Computed values

RPBE//rev-vdW-DF2 gives the reaction CCHC* → CHC* + C* on Ir(211) precovered with 5.5 O per nm² (1.09 nm² cell) an E_TS − E_IS, with the adsorbed reactant as initial state of 1.59 eV, an activation barrier for the back reaction starting from separately adsorbed products of 2.15 eV and a ΔE_a,app (covered − clean), with gas-phase reference states of 1.05 eV.

r2SCAN+rVV10//rev-vdW-DF2 predicts that the reaction Rh(Me-amd)(CO)2* → Rh(CO)2* + Me-amd* on Rh(111) precovered with 7.6 CO per nm² (1.57 nm² cell, Me-amd: N,N'-dimethylacetamidinate) (remark: the same calculation in rev-vdW-DF2 missed its lab check on clean surfaces' barriers; the slab's lower magnetic state isn't used) has an E_TS − E_IS, with the adsorbed reactant as initial state of 0.62 eV.

rev-vdW-DF2 gives N₂H₄* → NH₂NH* + H* on ethylbenzene-precovered Ru(10-15) (1.8 molecules/nm²) (1.69 nm² cell, PhEt: ethylbenzene) (remark: this method missed its lab check on clean surfaces' barriers) an E_TS − E_IS, with the adsorbed reactant as initial state of 0.62 eV and an activation barrier for the back reaction starting from separately adsorbed products of 1.42 eV.

RPBE//rev-vdW-DF2 predicts that the reaction MoF6* → MoF5* + F* on Mo(110) precovered with 3.6 CH3 per nm² (1.12 nm² cell) (remark: it may split as it lands; the saddle is mainly another motion than the bond's breaking; further bonds break past the saddle) has an E_TS − E_IS, with the adsorbed reactant as initial state of 0.53 eV.